Simulation summary

Q: What does rev-vdW-DF2 give for adsorbed Al(acac)(CH3) on copper (111) (acac: acetylacetonate)?
A: The shortest interfacial Al–Cu bond, adsorbate Al to surface Cu is 2.60 Å, the Al-C bond length of the adsorbed species is 1.97 Å, the maximum C-C bond length within the adsorbate is 1.49 Å, the Al-O bond length of the adsorbed species is 1.84 Å and the C-O bond length of the adsorbed species is 1.30 Å.